Calculated properties

r2SCAN (VASP) run on hexagonal SiC (space group P63mc), Li_i at the (0001) triple Shockley SF (5,3), 4H polytype, Zhdanov numbers counted towards the Si face, charge +1, relative to its lowest site in the bulk on the polar fault's lower-energy side (remark: not checked against measurements; uncertain by about 0.01 eV from the potential step across the fault) finished: relative energy of the site coordinated by 4 Si and 6 C atoms, 4.7 Å from the fault centre towards the cation-terminated face = 1.590 eV, defect site energy at a distance of 12.3 Å from the central plane of the fault in the anion-face direction (coordination: 4 C) = 0.000 eV, relative energy of the site coordinated by 4 Si and 6 C atoms, 12.3 Å from the fault centre towards the cation-terminated face = 1.637 eV, E_site (12.9 Å from the fault midplane toward the anion face, neighbors: 4 Si + 6 C) = 1.386 eV, defect site energy at a distance of 14.9 Å from the central plane of the fault in the anion-face direction (coordination: 3 C) = 0.184 eV